crystal & system & functional & remark & ΔE$_{pot}$(t = 8.68 fs) [eV] & ΔE$_{pot}$(t = 17.68 fs) [eV] & ΔE$_{pot}$(t = 26.68 fs) [eV] & ΔE$_{pot}$(t = 35.68 fs) [eV] & ΔE$_{pot}$(t = 46.18 fs) [eV] & ΔE$_{pot}$(t = 56.68 fs) [eV] \\
\hline
a-Al$_{2}$O$_{3}$ with OH (reconstructed) + 3.6 HCl nm⁻² & recoil ejection of Cl from the surface, kick along the outward normal to the Cl atom, which has no covalent bonds to the surface and is outermost, 1.11 nm² cell at 0 K, one trajectory after a recoil of 6.957 eV & r2SCAN molecular dynamics & a learned potential made the glass & 0.34 & 0.91 & 1.53 & 2.09 & 2.62 & 3.07 \\